- adsorbed layer of OH on Si-terminated C54-TiSi₂(111), 1.36 nm² cell: r²SCAN+rVV10//rev-vdW-DF2 (remark: not checked against measurements; the surface itself rearranges) mean reaction energy per adsorbate for forming the adlayer from H₂O(g) and H₂(g), at 6.6 nm⁻² -1.18 eV
- (CH₃)₃CN(ads) on Mo(111), 1.2 nm² cell: r²SCAN+rVV10//rev-vdW-DF2 (remark: not checked against measurements; a forced packing, past saturation) average formation energy ΔE_form per adsorbed species at 5.0 adsorbates/nm², with gaseous CH₄, NH₃ and H₂ as references 3.01 eV
- (101̄1)-oriented, silicon-terminated hexagonal MoSi₂ with an atomic bromine overlayer, 1.07 nm² cell: r²SCAN+rVV10//rev-vdW-DF2 (remark: not checked against measurements; the surface itself rearranges) average formation energy per adsorbate at a coverage of 1.9 nm⁻², relative to gas-phase Br₂ -2.03 eV, average formation energy per adsorbate at a coverage of 5.6 nm⁻², relative to gas-phase Br₂ -1.80 eV, average formation energy per adsorbate at a coverage of 6.6 nm⁻², relative to gas-phase Br₂ -1.76 eV, average formation energy per adsorbate at a coverage of 7.5 nm⁻², relative to gas-phase Br₂ -1.71 eV, average formation energy per adsorbate at a coverage of 8.4 nm⁻², relative to gas-phase Br₂ -1.67 eV